{"compound": "zinc-blende GaSb", "system": "+2.4% shear strain between [001] and [110]", "method": "PBEsol", "lowest optical phonon at the zone centre (negative if imaginary) [cm⁻¹]": 217.6, "mean lattice thermal conductivity at 300 K [W/(m K)]": 31.30, "mean lattice thermal conductivity at 300 K with a single isotope of each element [W/(m K)]": 32.11, "measured": "unstrained GaSb (zincblende, F-43m): thermal conductivity 0.35 W/(cm K) (300 K)"}